Computed values

According to WC, BaPbO3 (C2/m) (remark: doubtful: it includes the strain energy of another functional's geometry) has an enthalpy of formation of -1.69 eV atom⁻¹.
At the r²SCAN level, ZnCuPt₂ (Pmm2) shows an enthalpy of formation of -0.32 eV atom⁻¹.
At the GGA-PBEsol level, MnCuAgSiTe₄ (I4̄) shows an enthalpy of formation of -0.01 eV atom⁻¹.
At the PET-OMAD-S (machine-learned potential) level, AgLa₅S₈ (F4̄3m) shows an enthalpy of formation of -1.71 eV atom⁻¹.
According to PET-OMAD-S (machine-learned potential), Pt₂Mg (P6̄2m) has an enthalpy of formation of -0.55 eV atom⁻¹.
According to RPA@r2SCAN, SnCaSeO₆ (P312) has an enthalpy of formation of -1.74 eV atom⁻¹.
According to r²SCAN, ZrHf₅C (Cm) has an enthalpy of formation of -0.29 eV atom⁻¹.
According to GGA-PBEsol, SnIrZrLi (F4̄3m) has an enthalpy of formation of -0.80 eV atom⁻¹.
According to r2SCAN+SOC, InAgZr₆ (Pm3̄) has an enthalpy of formation of -0.17 eV atom⁻¹.
According to HSE, Sn₃WS₆Te₂ (P3m1) (remark: doubtful: it includes the strain energy of another functional's geometry) has an enthalpy of formation of -0.11 eV atom⁻¹.
At the GGA-PBEsol level, Hf8Ir2AgAu (I4/mmm) shows an enthalpy of formation of -0.46 eV atom⁻¹.
At the LDA level, InSbS2 (P4/mmm) shows an enthalpy of formation of -0.37 eV atom⁻¹.
According to AM05, ordered CuIn₀.₅Ga₀.₅TeSe (Fmm2) (remark: doubtful: it includes the strain energy of another functional's geometry) has an enthalpy of formation of -0.32 eV atom⁻¹.
According to LAK, CoTiSb (P4/nmm) has an enthalpy of formation of -0.17 eV atom⁻¹.
At the GGA-PBEsol level, HgMg₂O₃ (P4/nmm) shows an enthalpy of formation of -1.85 eV atom⁻¹.
At the AM05 level, Ag₂Y₃Sc (P4/mmm) shows an enthalpy of formation of -0.19 eV atom⁻¹.
According to HSE, Mo4Rh3Pt (Fmm2) (remark: doubtful: it includes the strain energy of another functional's geometry) has an enthalpy of formation of -0.28 eV atom⁻¹.
At the SOGGA level, W₃V (Immm) shows an enthalpy of formation of -0.08 eV atom⁻¹.
At the rVV10 level, MoSSe (P3m1) shows an enthalpy of formation of -0.77 eV atom⁻¹.
According to r²SCAN, ZnSr₂PAs (P2₁/m) has an enthalpy of formation of -1.08 eV atom⁻¹.
According to MS-PBEl, CaFe2S4 (I4/m) (remark: doubtful: it includes the strain energy of another functional's geometry) has an enthalpy of formation of -0.78 eV atom⁻¹.
At the LAK level, NiPtSi (F4̄3m) shows an enthalpy of formation of -0.60 eV atom⁻¹.
According to GGA-PBEsol, ordered Mg₀.₄Zn₀.₆S₀.₆Se₀.₄ (R3m) has an enthalpy of formation of -0.94 eV atom⁻¹.
At the LDA level, ordered Cs₃AuI₀.₅Br₁.₅ (C2) (remark: doubtful: it includes the strain energy of another functional's geometry) shows an enthalpy of formation of -1.40 eV atom⁻¹.
According to MACE-MPA-0 (machine-learned potential), PtNaO₆I (P312) has an enthalpy of formation of -0.87 eV atom⁻¹.
According to r²SCAN, Pd₃Na₂Se₄ (Fmmm) has an enthalpy of formation of -0.66 eV atom⁻¹.
At the r²SCAN level, Ga₂CuIr₂MnTi₂ (P4̄m2) shows an enthalpy of formation of -0.61 eV atom⁻¹.
According to LDA, VTa₂SiC₄ (P3m1) (remark: doubtful: it includes the strain energy of another functional's geometry) has an enthalpy of formation of 0.11 eV atom⁻¹.
At the MACE-MPA-0 (machine-learned potential) level, Cs₂TeO₄ (I4/mmm) shows an enthalpy of formation of -1.44 eV atom⁻¹.
At the r2SCAN+D3(BJ)-ATM level, InAg₂F₅ (Immm) shows an enthalpy of formation of -1.97 eV atom⁻¹.
According to GGA-PBEsol, GaPbTlCl₆ (P3) has an enthalpy of formation of -1.12 eV atom⁻¹.
At the SOGGA level, CuTiZr₂ (P4/mmm) shows an enthalpy of formation of -0.07 eV atom⁻¹.